r2SCAN meta-GGA predicts that La2CoPt3As4 (P-4m2) has an ωp of 3.18 eV, a r.m.s. Fermi speed of 5.91 ×10⁵ m/s, a ρ·λ of 30.9 ×10⁻¹⁶ Ω m², a lowest Drude plasma frequency of 2.23 eV, a maximum plasma frequency of 3.56 eV and a best-axis ρλ of 24.6 ×10⁻¹⁶ Ω m². r2SCAN meta-GGA gives La2NSeF (C2/m, #12) a CBM effective mass of 1.50 m_e. r2SCAN meta-GGA predicts that CaIn12Sn6 (R-3, #148) has a number of electrons in occupied 5p states per Sn atom of 2.5 and a Sn 5p-band center vs. EF (occupied states) of -2.71 eV. r2SCAN meta-GGA gives VRh2Al3 (P4/mmm, #123) a mean atomic volume of 13.7 A^3/atom. r2SCAN meta-GGA gives La4Ni3Zn (Pmm2, #25) a real part of the dielectric function at 633 nm of -3.0 and an absorptive part ε2 of the complex permittivity for 633 nm light of 20. r2SCAN+U predicts that CaCu(SeO3)2 (C2/c, #15) has a mean atomic volume of 14.2 A^3/atom. r2SCAN meta-GGA gives MnRh3Zn4 (P4/mmm) a L* value of 78, a color coordinate a* of 1, a b* of 1 and a C*ab of 1. r2SCAN+rVV10 gives ordered Mg0.75Cd0.25Te (P-4m2, #115) a linear pressure coefficient of Eg of 101 meV/GPa, a calculated V(dE_g/dV) of -4.01 eV, a calculated logarithmic volume derivative of the minimum direct bandgap of -4.01 eV and a bulk modulus under hydrostatic loading of 39.6 GPa. r2SCAN shifted to the HSE06 gap predicts that LiPaN2 (I41/amd) has an E_onset (direct absorption, α = 1/μm) of 3.03 eV, a calculated offset of the absorption onset above the band gap of 0.10 eV, an E_onset (direct absorption, α = 10/μm) of 3.35 eV, an absorption coefficient at 589 nm from direct transitions of 0.00 per μm and an ideal solar cell efficiency η (thickness L = 0.5 μm, direct absorption) of 4.3 %. r2SCAN+rVV10 predicts that AuAs3Te4 (I4/mmm, #139) has a width of the photon-energy range with hyperbolic dispersion of 0.00 eV and a mean imaginary part of the interband dielectric function from 800 to 2500 nm of 58. r2SCAN meta-GGA predicts that Sr2PdAl2 (C2/c) has an imaginary part of the dielectric constant due to interband transitions at 3 eV of 7.9 and an imaginary part of the dielectric constant due to interband transitions at 5 eV of 3.5. r2SCAN meta-GGA predicts that Na2BaThF8 (C2, #5) has a mean atomic volume of 16.3 A^3/atom. HSE06 hybrid DFT predicts that Na2CaMgBi2 (Pmc21) has a calculated lowest direct bandgap of 0.57 eV, a calculated Eg^SOC of 0.05 eV and a calculated lowest direct energy gap with spin–orbit effects of 0.05 eV. r2SCAN meta-GGA predicts that Li7Sn2 (Cmmm, #65) has an ωp of 2.49 eV, a r.m.s. Fermi speed of 5.43 ×10⁵ m/s, a ρ·λ of 48.7 ×10⁻¹⁶ Ω m², a lowest Drude plasma frequency of 1.21 eV, a maximum plasma frequency of 3.49 eV and a best-axis ρλ of 28.5 ×10⁻¹⁶ Ω m². r2SCAN meta-GGA gives LiCa2PuO6 (P2_1/c, #14) an energy above the convex hull of 0.0 meV per atom, a cohesive energy (E_coh) of 5.42 eV atom⁻¹, a mass per unit volume of 5.65 g/cc and a ΔEf with SOC of -2.886 eV atom⁻¹. r2SCAN meta-GGA predicts that ZrAu6Zn (C2/m, #12) has a mean imaginary part of the interband dielectric function from 800 to 2500 nm of 42.